Calculated properties

formula & space group & case & theory & remark & result & experiment \\
\hline
BiSbTe4 & C2/m & - & SevenNet-0 (machine-learned potential) & doubtful: it relaxed to a cell whose proportions differ from the given one's by over 8% & volume per atom 34.8 Å3/atom & - \\
Ca₃Pb & Pm3̄m & +1.6% [001] uniaxial strain, lateral dimensions fixed & r2SCAN & doubtful: differences from other cells or methods may come from unequal k-meshes, smearings or other settings & electronic density of states near the Fermi level (within about 0.2 eV) 0.149 states/eV per atom; E_strained − E_unstrained 3.500 meV atom⁻¹; applied uniaxial stress (σ > 0 for tension) 0.970 GPa & - \\
RuNbO₄ & Cmmm & - & PBEsol & - & crystallographic density D_x 6.471 g/cm³; mean nearest-neighbor separation 1.996 Å; unit cell dimension a 6.491 Å; b lattice parameter 6.594 Å; unit cell dimension c 3.093 Å; mean distance d_avg of the 6 nearest atoms from the Ru site 1.996 Å & - \\
Fe₃PtB₂ & Fmm2 & - & AM05 & doubtful: it includes the strain energy of another functional's geometry & ΔE_f -0.27 eV atom⁻¹ & - \\
RuCo₃Si₈ & R3̄m & - & r2SCAN & - & electronic density of states near the Fermi level (within about 0.4 eV) 0.319 states/eV per atom & - \\
Ag3CuCl4 & R-3m & - & HSEsol & - & theoretical direct gap E_g,dir 1.633 eV & - \\
willemite-II Si3N4 & I-43d & +2.25% shear strain between [001] and [110] & HSE06@PBE & - & theoretical energy band gap 5.38 eV & unstrained Si3N4 (amorphous): band gap 5.0 eV (stoichiometric) \\
HgZn₃S₃Se & P3m1 & - & Stillinger-Weber (force field) & - & elastic tensor component C44 26.64 GPa & - \\